First-principles data

With r2SCAN meta-GGA, we obtain for the nearest metal to an H on metal at an O vacancy holding two H (charge 0) in amorphous Ga-Zn-O with Ga:Zn = 5:1 (remark: such values missed their lab check; a learned potential made the glass) a ⁷¹Ga nuclear quadrupole coupling constant C_Q (mean absolute value, 4 sites with Ga in that position) of 17.6 MHz, an absolute ⁷¹Ga C_Q (lowest of 4 sites where that metal is Ga) of 11.1 MHz, a largest absolute ⁷¹Ga NQCC (C_Q) across 4 sites where that atom is Ga of 26.2 MHz and a 1σ scatter in the magnitude of C_Q(⁷¹Ga) over 4 sites occupied by Ga of 6.5 MHz.